First-principles data

GGA-PBEsol predicts that ScYCs2S4 (P-3m1) has a conduction-band effective mass of 0.53 m₀.
GGA-PBEsol gives B3AlP3As (Pmm2) a formation energy of -0.21 eV atom⁻¹.
GGA-PBEsol gives Mo3Ta5 (Pmm2) an elastic-constant Debye temperature TD of 316.2 K.
PBE0 predicts that ordered PbCdS1.5Te0.5 (Cm) has a calculated lowest direct bandgap of 2.373 eV.
HSE predicts that ordered GaP0.8Sb0.2 (Cm) has a volume per atom of 21.9 Å³/atom.
rev-vdW-DF2 gives ordered GeSe0.5Te0.5 (R3m) a volume per atom of 26.8 Å³/atom.
GGA-PBEsol gives ordered Sr0.5Ca0.5PdAu4 (Imm2) a mean nearest-neighbour (NN) distance of calcium for a coordination number of 18 of 3.429 angstrom.
r²SCAN+rVV10 predicts that Z-phase TaCrN (P4/nmm) (-0.75% biaxial strain in the (001) plane) has a volume per atom of 10.9 Å³/atom.
HSEsol predicts that ordered BaIn0.5Ga1.5 (Cm) has a density of states within about 0.2 eV of the Fermi energy of 0.113 states/eV per atom.
HSE06+D3(BJ) gives NbWSSe3 (P3m1) (at 2 GPa) a volume per atom of 18.5 Å³/atom.
GFN1-xTB (tight binding) gives ordered Mo0.5W0.5Se3 (C2/m) a G_VRH of 46.54 GPa, a Young's modulus (Voigt–Reuss–Hill average) of 119.2 GPa, a max. Γ phonon freq. (computed cell) of 265.8 1/cm, a mixing energy relative to WSe3 and MoSe3 in the Im-3 structure of -8.412 meV atom⁻¹, a Poisson's ratio νH in the Hill approximation of 0.280 and an isotropic aggregate VP of 4.507 km s⁻¹.
GGA-PBEsol gives InAgPdCo (Pmmm) (applied [001]–[010] shear of +4.5%) (remark: doubtful: it relaxed to a cell whose proportions differ from the given one's by over 8%) a magnetic moment per atom of 0.26 Bohr magnetons per atom.
rVV10 gives nickel monotelluride (R-3m) (uniaxially strained by -2% along [1-100]) a lowest zone-center optical phonon frequency (negative if imaginary) of 75.49 1/cm.
M08-SO gives Ag3Na3Sb2 (R-3m) a calculated band-gap energy of 2.52 eV.
GGA-PBEsol predicts that Sc2Sr2O5 (C2/m) (P = 5 GPa) (remark: without LO-TO splitting) has a highest-frequency Γ mode without LO–TO splitting of 590 1/cm.
HSE gives AlCuAg (P-3m1) a lowest zone-center optical phonon frequency (negative if imaginary) of 70.50 1/cm.